DFT results

| Formula | Method | Remark | Result |
|---|---|---|---|
| a single Ag adatom on Co(0001) | RPBE | - | distance to the nearest Co atom (at its lowest site) 2.66 Å; height above the clean surface's outermost atom (at its lowest site) 2.22 Å; Bader charge (at its lowest site) -0.01 e; magnitude of its Hirshfeld spin moment (at its lowest site) 0.00 μB; energy in the hcp hollow less that in the fcc hollow -0.005 eV |
| a single Mo adatom on one layer of pseudomorphic Co on Cu(111) | DFT-PBEsol | the added element's arrangement is assumed | distance to the nearest Co atom (at the easiest hop's saddle) 2.11 Å; height above the clean surface's outermost atom (at the easiest hop's saddle) 1.40 Å; Bader charge (at the easiest hop's saddle) 0.46 e; magnitude of its Hirshfeld spin moment (at the easiest hop's saddle) 0.62 μB |